{"compound": "substitutional C on Si site 12 (8 Ti and 1 Si neighbors) in the film of the amorphous Ti0.50Si0.50/Si contact (sample 18)", "method": "r2SCAN (our DFT code, on VASP's structure)", "segregation energy ΔE_seg vs. bulk [eV]": 0.49, "ΔΦBn [eV]": -0.008}
{"compound": "Ga for Si in plane 3 (site 1, with 4 Si as neighbours) at a contact of amorphous Ti0.50Si0.50 on Si, sample 2", "method": "r2SCAN (our DFT code, on VASP's structure)", "segregation energy ΔE_seg vs. bulk [eV]": -1.02, "ΔΦBn [eV]": 0.220}
{"compound": "interstitial P in the amorphous film of an a-Ti0.50(Si,Ge)0.50/Si0.5Ge0.5 contact (site 3, 2 Ti, 2 Ge and 2 Si neighbors, sample 17)", "method": "HSE06 + SOC", "segregation energy ΔE_seg vs. bulk [eV]": -0.94, "ΔΦBn [eV]": 0.075}
{"compound": "As for Si in the film (site 12, with 4 Ti and 4 Si as neighbours) at a contact of amorphous Ti0.33Si0.67 on Si, sample 1", "method": "HSE06 + SOC", "segregation energy ΔE_seg vs. bulk [eV]": -0.54, "ΔΦBn [eV]": 0.01}
{"compound": "Ga substituting for Si on the film side of the a-Ti0.62(Si,Ge)0.38/Si0.5Ge0.5 contact (site 4, coordinated to 6 Ti, 2 Ge and 2 Si, sample 4)", "method": "HSE06 + SOC", "segregation energy ΔE_seg vs. bulk [eV]": -0.43, "ΔΦBn [eV]": -0.02}
{"compound": "P for Si in plane 4 (site 1, with 4 Si as neighbours) at a contact of amorphous Pt0.50Si0.50 on Si, sample 3", "method": "HSE06 + SOC", "segregation energy ΔE_seg vs. bulk [eV]": -0.89, "ΔΦBn [eV]": -1.024}
{"compound": "B substituting for Ge in the film of an amorphous Ti0.50(Si,Ge)0.50 contact on Si0.5Ge0.5 (site 1, 5 Ti and 1 Ge neighbors, sample 13)", "method": "r2SCAN (VASP, relaxed, k points: 4)", "segregation energy ΔE_seg vs. bulk [eV]": -0.03, "ΔΦBn [eV]": 0.181, "dopant-induced volume change [Å3]": 1.66}
{"compound": "P for Si in the film (site 1, with 6 Ti and 2 Si as neighbours) at a contact of amorphous Ti0.50Si0.50 on Si, sample 11", "method": "HSE06 + SOC", "segregation energy ΔE_seg vs. bulk [eV]": -0.95, "ΔΦBn [eV]": -0.024}
{"compound": "sulfur dopant occupying silicon site 4 (surrounded by 4 Si) in atomic plane 5 of wide sample 5 of an amorphous Ti0.50(Si,Ge)0.50 contact to Si0.5Ge0.5", "method": "HSE06 + SOC", "segregation energy ΔE_seg vs. bulk [eV]": -0.71, "ΔΦBn [eV]": -0.593}
{"compound": "B for Si in the film (site 12, with 8 Ti and 1 Si as neighbours) at a contact of amorphous Ti0.50Si0.50 on Si, sample 18", "method": "HSE06 + SOC", "segregation energy ΔE_seg vs. bulk [eV]": 0.26, "ΔΦBn [eV]": 0.013}
{"compound": "tin incorporated interstitially in an amorphous Ti0.50Si0.50 film contacting Si (site 2 of sample 1, with 3 titanium and 6 silicon neighbors)", "method": "r2SCAN (our DFT code, unrelaxed, spin orbit: False)", "segregation energy ΔE_seg vs. bulk [eV]": 5.59, "ΔΦBn [eV]": -0.026}
{"compound": "Sb substituting for Si in plane 3 (site 4, 4 Si neighbors) at the a-Ti0.50Si0.50/Si interface, sample 14", "method": "HSE06 + SOC", "segregation energy ΔE_seg vs. bulk [eV]": -0.75, "ΔΦBn [eV]": -0.110}
{"compound": "As substituting for Si in plane 4 (site 1, 4 Si neighbors) at the a-Pt0.50Si0.50/Si interface, sample 1", "method": "HSE06 + SOC", "segregation energy ΔE_seg vs. bulk [eV]": -0.77, "ΔΦBn [eV]": -1.206}
{"compound": "Al for Si in plane 2 (site 1, with 2 Ge and 2 Si as neighbours) at a contact of amorphous Ti0.50(Si,Ge)0.50 on Si0.5Ge0.5, wide sample 7", "method": "HSE06 + SOC", "segregation energy ΔE_seg vs. bulk [eV]": -0.92, "ΔΦBn [eV]": 0.141}
{"compound": "Se-for-Ge substitution at plane 4, site 3 (1 Ge + 3 Si coordination) in a-Ti0.33(Si,Ge)0.67-on-Si0.5Ge0.5 contact sample 4", "method": "HSE06 + SOC", "segregation energy ΔE_seg vs. bulk [eV]": -0.46, "ΔΦBn [eV]": -0.452}
{"compound": "Sb dopant occupying Si site 2 in layer 1 of an amorphous Ti0.50(Si,Ge)0.50 contact to Si0.5Ge0.5 (2 Ge and 2 Si nearest neighbors, sample 11)", "method": "r2SCAN (VASP, relaxed)", "segregation energy ΔE_seg vs. bulk [eV]": -1.04, "ΔΦBn [eV]": -0.490, "dopant-induced volume change [Å3]": 10.2}
{"compound": "amorphous Ni0.50(Si,Ge)0.50 contact on Si0.5Ge0.5 (sample 4) with P in place of the plane-2 Si atom at site 4 (adjacent to 1 Ni, 2 Ge and 2 Si)", "method": "r2SCAN (our DFT code, on VASP's structure)", "segregation energy ΔE_seg vs. bulk [eV]": -1.07, "ΔΦBn [eV]": -0.151}
{"compound": "amorphous Ti0.62(Si,Ge)0.38 contact on Si0.5Ge0.5 (sample 3) with Sn in place of the plane-1 Si atom at site 1 (adjacent to 3 Ti, 2 Ge and 1 Si)", "method": "r2SCAN (VASP, relaxed, k points: 4, spin orbit: False)", "segregation energy ΔE_seg vs. bulk [eV]": -0.38, "ΔΦBn [eV]": -0.06, "dopant-induced volume change [Å3]": 8.03}
{"compound": "As for Si in the film (site 22, with 7 Ti, 1 Ge and 1 Si as neighbours) at a contact of amorphous Ti0.50(Si,Ge)0.50 on Si0.5Ge0.5, wide sample 4", "method": "HSE06 + SOC", "segregation energy ΔE_seg vs. bulk [eV]": -1.01, "ΔΦBn [eV]": 0.000}
{"compound": "sample 2 of silicon contacted by amorphous Co0.50Si0.50 with the Si atom at site 4 of plane 2 (adjacent to 1 Co and 4 Si) replaced by Sb", "method": "r2SCAN (VASP, relaxed)", "segregation energy ΔE_seg vs. bulk [eV]": -0.86, "ΔΦBn [eV]": -0.290, "dopant-induced volume change [Å3]": 9.53}
{"compound": "P for Si in plane 2 (site 2, with 1 Co and 4 Si as neighbours) at a contact of amorphous Co0.50Si0.50 on Si, sample 1", "method": "r2SCAN (VASP, relaxed, k points: 4)", "segregation energy ΔE_seg vs. bulk [eV]": -0.78, "ΔΦBn [eV]": -0.120, "dopant-induced volume change [Å3]": -2.20}
{"compound": "substitutional Al on Si site 5 (6 Ti and 2 Si neighbors) in the film of the amorphous Ti0.50Si0.50/Si contact (sample 6)", "method": "r2SCAN (VASP, relaxed)", "segregation energy ΔE_seg vs. bulk [eV]": -0.48, "ΔΦBn [eV]": 0.031, "dopant-induced volume change [Å3]": 0.816}
{"compound": "sample 14 of silicon contacted by amorphous Ti0.50Si0.50 with the Si atom at site 2 of plane 2 (adjacent to 2 Ti and 3 Si) replaced by Se", "method": "r2SCAN (VASP, relaxed, force limit: 0.015, k points: 3)", "segregation energy ΔE_seg vs. bulk [eV]": -1.45, "ΔΦBn [eV]": 0.165, "dopant-induced volume change [Å3]": -6.36}
{"compound": "S for Si in the film (site 9, with 6 Ti and 3 Si as neighbours) at a contact of amorphous Ti0.50Si0.50 on Si, sample 1", "method": "HSE06 + SOC", "segregation energy ΔE_seg vs. bulk [eV]": -2.52, "ΔΦBn [eV]": 0.009}